{"compound": "NbC on nitride planes Al·Al·Al·Al·Al·Al·Al·Al·Al·Al·Al·Al·Al on GaN at −2% strain, Al in channel plane 6", "method": "PBE", "remark": "planes in order from the GaN", "carrier density per unit area [10¹²/cm²]": 16.3, "barrier height (mean) [eV]": 1.88, "smallest buckling amplitude among the nitride planes [Å]": 0.61, "depth of the two-dimensional electron gas [Å]": 16.0, "subband splitting ΔE [eV]": 0.212}
{"compound": "NbN/AlN/GaN heterostructure under +0% strain with seven AlN monolayers and In in monolayer 2 of the channel", "method": "PBE", "remark": "planes in order from the GaN", "carrier density per unit area [10¹²/cm²]": 19.9, "barrier height (mean) [eV]": 1.61, "smallest buckling amplitude among the nitride planes [Å]": 0.58, "depth of the two-dimensional electron gas [Å]": 3.82, "subband splitting ΔE [eV]": 0.820}
{"compound": "TiN on nitride planes Al·Al·Al·Al·Al·Al·Al·Al·Al·Al·Al·Ga·Ga·Ga on GaN at −1% strain, In in channel plane 2", "method": "LDA", "remark": "planes in order from the GaN", "carrier density per unit area [10¹²/cm²]": 24.6, "smallest buckling amplitude among the nitride planes [Å]": 0.56, "depth of the two-dimensional electron gas [Å]": 3.44, "subband splitting ΔE [eV]": 0.951}